Computed values

Calculations on the neutral rhodium vacancy in YZnRhGe2 in I-4m2 (25 atoms per supercell, pure elements as reference) with DFT-LDA (remark: doubtful: it includes the strain energy of another functional's geometry) yield a formation enthalpy of 1.5 eV. Calculations on a neutral B interstitial in Mo7Ag in P4/mmm (32-atom cell, Ag-rich) with PET-OMat-S (machine-learned potential) yield a formation enthalpy of 0.7 eV. With r2SCAN meta-GGA, we obtain for a neutral Rh-on-Hf antisite in HfRuRhIn in F-43m (32-atom cell, from the pure elements) a formation enthalpy of 3.2 eV. With HSE06 hybrid DFT, we obtain for a neutral hydrogen interstitial defect in Sr2Ir3CuGa4 in P-4m2 (30 atoms per supercell, pure elements as reference) (remark: doubtful: it includes the strain energy of another functional's geometry) a formation enthalpy of 0.0 eV. With r2SCAN+SOC, we obtain for a neutral N interstitial in Ta3W5 in Im-3m (32-atom cell, W-rich) (remark: doubtful: it includes the strain energy of another functional's geometry) a formation enthalpy of -0.6 eV. Calculations on the neutral aluminum vacancy (next to 4 Al and 4 Ti) in TiRuAl2 in F-43m (32 atoms per supercell, pure elements as reference) with HSE06 hybrid DFT (remark: doubtful: it includes the strain energy of another functional's geometry) yield a formation enthalpy of 1.7 eV. With HSE06 hybrid DFT, we obtain for a neutral Sn-on-Co antisite in La3Co2Sn7 in P2/m (24-atom cell, from the pure elements) (remark: doubtful: it includes the strain energy of another functional's geometry) a formation enthalpy of 1.2 eV. With r2SCAN meta-GGA, we obtain for a neutral V vacancy in V2MoB6 in P6/mmm (54-atom cell, from the pure elements) a formation enthalpy of 1.6 eV. With r2SCAN+rVV10, we obtain for neutral aluminum on the sulfur site (site 3 of 3) in aluminum sulfide in C2/m (aluminum-rich, 60 atoms/cell) a formation enthalpy of 2.4 eV. With DFT (PBEsol), we obtain for a neutral Al vacancy (next to 4 Ag and 6 Al) in YAg5Al7 in C2 (26-atom cell, from the pure elements) a formation enthalpy of 0.7 eV. Calculations on a neutral hydrogen interstitial defect in Ti5B2Se in I4/mcm (32 atoms per supercell, pure elements as reference) with PET-OMat-S (machine-learned potential) yield a formation enthalpy of -1.0 eV. Calculations on a neutral Re-on-Nb antisite (site 2 of 2) in Nb2MoReSe8 in Pmm2 (24-atom cell, from the pure elements) with r2SCAN+SOC (remark: doubtful: it includes the strain energy of another functional's geometry) yield a formation enthalpy of 1.3 eV. Calculations on the neutral copper vacancy in Au2CuSn3 in P312 (36 atoms per supercell, pure elements as reference) with r2SCAN+SOC (remark: doubtful: it includes the strain energy of another functional's geometry) yield a formation enthalpy of 0.2 eV. Calculations on the neutral bromine vacancy (4-fold site) in Na2CdBr4 in Cmmm (28 atoms per supercell, pure elements as reference) with BEEF-vdW (remark: doubtful: it includes the strain energy of another functional's geometry) yield a formation enthalpy of 3.2 eV. With DFT-LDA, we obtain for a neutral Zr vacancy (3-fold site) in Zr4InN3 in P63/mmc (48-atom cell, from the pure elements) (remark: doubtful: it includes the strain energy of another functional's geometry) a formation enthalpy of 3.8 eV. With MACE-MPA-0 (machine-learned potential), we obtain for the neutral scandium vacancy (next to 11 H) in Sc4H11F in Cm (32 atoms per supercell, pure elements as reference) a formation enthalpy of 4.6 eV.